Simulation summary

With r2SCAN meta-GGA, we obtain for Ga2AlCrS6 (space group C2/c, no. 15) a mean net atomic charge of Ga from Bader analysis of 1.35 e, a mean net atomic charge of Al from Bader analysis of 2.37 e, a mean net atomic charge of Cr from Bader analysis of 1.43 e and a mean net atomic charge of S from Bader analysis of -1.08 e.
With r2SCAN meta-GGA, we obtain for Y11Ni4In9 (space group Cmmm, no. 65) a mean net atomic charge of Y from Bader analysis of 1.48 e, a mean net atomic charge of Ni from Bader analysis of -1.43 e and a mean net atomic charge of In from Bader analysis of -1.18 e.
With r²SCAN+rVV10, we obtain for CsDyS2 (space group R-3m, no. 166) a mean net atomic charge of Cs from Bader analysis of 0.79 e, a mean net atomic charge of Dy from Bader analysis of 1.97 e and a mean net atomic charge of S from Bader analysis of -1.38 e.
With r2SCAN meta-GGA, we obtain for KCuPaS4 (space group P21/m, no. 11) a mean net atomic charge of K from Bader analysis of 0.84 e, a mean net atomic charge of Cu from Bader analysis of 0.51 e, a mean net atomic charge of Pa from Bader analysis of 2.31 e and a mean net atomic charge of S from Bader analysis of -0.92 e.
With r2SCAN meta-GGA, we obtain for Sc3As2 (space group Pnma, no. 62) a mean net atomic charge of Sc from Bader analysis of 1.35 e and a mean net atomic charge of As from Bader analysis of -2.02 e.
Calculations on Y2CoNiSi4 (space group Amm2, no. 38) with r2SCAN meta-GGA yield a mean net atomic charge of Y from Bader analysis of 1.69 e, a mean net atomic charge of Co from Bader analysis of -1.06 e, a mean net atomic charge of Ni from Bader analysis of -1.01 e and a mean net atomic charge of Si from Bader analysis of -0.33 e.
Calculations on Rh2TiAl (space group Fm-3m, no. 225) with r2SCAN meta-GGA yield a mean net atomic charge of Rh from Bader analysis of -1.67 e, a mean net atomic charge of Ti from Bader analysis of 1.53 e and a mean net atomic charge of Al from Bader analysis of 1.81 e.
Calculations on CaNi5Si2 (space group Immm) with r2SCAN meta-GGA yield a mean net atomic charge of Ca from Bader analysis of 1.36 e, a mean net atomic charge of Ni from Bader analysis of -0.39 e and a mean net atomic charge of Si from Bader analysis of 0.28 e.
With r²SCAN+rVV10, we obtain for Tl2Ag2NpSe4 (space group C2/m, no. 12) a mean net atomic charge of Tl from Bader analysis of 0.57 e, a mean net atomic charge of Ag from Bader analysis of 0.22 e, a mean net atomic charge of Np from Bader analysis of 1.86 e and a mean net atomic charge of Se from Bader analysis of -0.87 e.
With r²SCAN+rVV10, we obtain for Li3NbSe4 (space group Pmn21, no. 31) a mean net atomic charge of Li from Bader analysis of 0.89 e, a mean net atomic charge of Nb from Bader analysis of 1.78 e and a mean net atomic charge of Se from Bader analysis of -1.11 e.
With r2SCAN meta-GGA, we obtain for PbZr(BO3)2 (space group R-3c, no. 167) a mean net atomic charge of Pb from Bader analysis of 1.52 e, a mean net atomic charge of Zr from Bader analysis of 2.77 e, a mean net atomic charge of B from Bader analysis of 2.42 e and a mean net atomic charge of O from Bader analysis of -1.52 e.
With r2SCAN meta-GGA, we obtain for TiWMnFe (space group F-43m, no. 216) a mean net atomic charge of Ti from Bader analysis of 1.35 e, a mean net atomic charge of W from Bader analysis of -0.21 e, a mean net atomic charge of Mn from Bader analysis of -0.53 e and a mean net atomic charge of Fe from Bader analysis of -0.60 e.